Ba6NpO8 in Fm-3m, cubic
functional: DFT (r2SCAN)
nearest neighbours (Np–O): 2.27 Å
nearest neighbours (Ba–O): 2.73 Å

C16H26Cl4N2O8Pt in P-1, triclinic
functional: r²SCAN+rVV10
mean Bader charge (N): -1.04 e
mean Bader charge (H): 0.26 e
mean Bader charge (Pt): 0.55 e
mean Bader charge (C): 0.42 e
mean Bader charge (O): -1.22 e
mean Bader charge (Cl): -0.54 e